Q: What does transition-state theory on RPBE with PBEsol's prefactor give for one Mn adatom at the A step of Pd(111), the step with a square microfacet (remark: the same calculation in r2SCAN+rVV10 missed its lab check on barriers; the slab's magnetism may be an artefact)?
A: The hop frequency per pathway on the terrace at 25 °C is 5.2e+10 s⁻¹ and the hop frequency per pathway on the terrace at 100 °C is 1.1e+11 s⁻¹.

Q: What does transition-state theory on r2SCAN+rVV10 with PBEsol's prefactor give for a single Hf adatom at an A-type step on Hf(0001) (remark: this method missed its lab check on barriers; the slab's magnetism may be an artefact; only a scale, as the barrier is under 3 kT)?
A: The hop frequency per pathway on the terrace at 25 °C is 1e+11 s⁻¹, the hop frequency per pathway on the terrace at 100 °C is 1.6e+11 s⁻¹, the hop frequency per pathway on the terrace at 250 °C is 2.7e+11 s⁻¹ and the hop frequency per pathway on the terrace at 400 °C is 3.6e+11 s⁻¹.

Q: What does transition-state theory on r2SCAN+rVV10 with PBEsol's prefactor give for isolated Au(ads) at step B (triangular microfacet) of Pt(111) (remark: this method missed its lab check on barriers; the slab's magnetism may be an artefact)?
A: The hop frequency per pathway on the terrace at 25 °C is 2.8e+09 s⁻¹, the hop frequency per pathway on the terrace at 100 °C is 9.6e+09 s⁻¹ and the hop frequency per pathway on the terrace at 250 °C is 3.9e+10 s⁻¹.

Task: estimate the transition-state theory on PBEsol with r2SCAN+rVV10's prefactor result for a single Al adatom at an Bi-substituted A-type step of Al(111), with every second edge atom replaced by Bi (remark: the same calculation in r2SCAN+rVV10 missed its lab check on barriers; the adatom is metastable, as it's lower once it enters or rearranges the surface; the added element's arrangement is assumed; only a scale, as the barrier is under 3 kT).
Answer: hop frequency per pathway on the terrace at 25 °C 4.3e+11 s⁻¹, hop frequency per pathway on the terrace at 100 °C 6.7e+11 s⁻¹, hop frequency per pathway on the terrace at 250 °C 1.1e+12 s⁻¹ and hop frequency per pathway on the terrace at 400 °C 1.5e+12 s⁻¹